At the PBEsol level, manganese diboride in P6/mmm (remark: not the ground state) shows a net spin moment of 0.58 μB/atom. As measured, it has a saturation moment per atom of 0.0633 μB (AlB2 type).

According to PBE, Mn₂GdGe₂ in I4/mmm has a net spin moment of 2.21 μB/atom. In experiments on it, the saturation moment per atom is 0.72 μB (ThCr2Si2 type, 4.2 K, at 120 kOe).

At the PBE level, PdPtRuMn in Pmmm (using the MnFePtPd cell parameters) (remark: doubtful) shows a net spin moment of 0.67 μB/atom.

At the PBE level, HfFe₂BaO₆ in R3 (ε_biax = -2% in the (101̄0) plane) shows a net spin moment of 0.00 μB/atom.

At the LAK level, VAlSe3 in R32 shows a net spin moment of 0.40 μB/atom.

At the PBEsol level, Ni₆FePt in Fm3̄m (ε_biax = +0.75% in the (001) plane) shows a net spin moment of 0.86 μB/atom.

At the r2SCAN level, In₂Co₂Sr₄O₉ in Fmmm shows a net spin moment of 0.00 μB/atom.

According to PBE, Al₂Fe in Pmmm has a net spin moment of 0.00 μB/atom.

At the PBE level, Ti₂MnCdO₆ in R3̄ (ordered, space group R3̄, 100% unlike pairs) shows a net spin moment of 0.50 μB/atom.

According to PBE, L12 Ni3Pt in Pm-3m has a net spin moment of 0.61 μB/atom. As measured, it has a saturation moment per atom of 0.415 μB (Cu3Au type, 0 K, ordered state).

According to PBE, TaVCN in Pmm2 has a net spin moment of 0.03 μB/atom.

At the r2SCAN level, Fe₆Sr₄SeO₁₆ in Fmm2 shows a net spin moment of 0.00 μB/atom.

According to PBE, MnZn in Pm3̄m has a net spin moment of 1.42 μB/atom.

At the r2SCAN level, K2NiVF7 in Imma shows a net spin moment of 0.36 μB/atom.

According to PBEsol, titanium aluminide in P6̄m2 (remark: doubtful) has a net spin moment of 0.00 μB/atom.

At the vdW-DF2 level, CrK₃F₇ in P4/mbm (magnetic ordering: ferromagnetic) shows a net spin moment of 0.18 μB/atom.

According to PBE, RhSr₂O₂S₂ in Imm2 (-0.75% axial strain in the [001] direction) has a net spin moment of 0.12 μB/atom.

According to rVV10, MoHfSe₂Te₂ in P2/m has a net spin moment of 0.09 μB/atom.

According to PBE+U, Zr₂CoFe₃O₈ in C2/c has a net spin moment of 0.07 μB/atom.

At the PBEsol level, NaCrO2 in C2/m (at 4 GPa) shows a net spin moment of 0.00 μB/atom.

According to revTPSS, NaLaFeTaO6 in F-43m has a net spin moment of 0.10 μB/atom.

At the r2SCAN level, Mn9Ag2CuO16 in C222 shows a net spin moment of 1.21 μB/atom.

According to RPBE, AgMnP in P6̄2m (remark: not the ground state) has a net spin moment of 1.46 μB/atom.

According to revPBE, ruthenium nitride in P6̄2m (using the TaN cell parameters) has a net spin moment of 0.17 μB/atom.

According to r2SCAN, Mn6AlGaC2 in Fm-3m (+1.6% uniaxial strain along [111]) has a net spin moment of 1.68 μB/atom.

At the PBE level, Ni₃Zr₃C in Fd3̄m shows a net spin moment of 0.00 μB/atom.

At the PBE level, NiCo₇Fe₈ in P4/mmm (at a pressure of 9 GPa) (remark: doubtful) shows a net spin moment of 2.20 μB/atom.

According to PBEsol, TaMnO₂S₂ in Pm (at a pressure of 8 GPa) has a net spin moment of 0.53 μB/atom.

According to LDA, MoSnCl₄ in P2/m has a net spin moment of 0.25 μB/atom.

At the PBE+D3(BJ) level, VTaS₂Se₂ in P3m1 (using the TaReS₂Se₂ cell parameters) shows a net spin moment of 0.15 μB/atom.

According to r2SCAN, HgNdMgNa in F4̄3m (-1% axial strain in the [001] direction) (remark: not the ground state) has a net spin moment of 1.11 μB/atom.

At the LDA level, AsVSe₄ in P6̄m2 (using the SbVSe₄ cell parameters) shows a net spin moment of 0.15 μB/atom.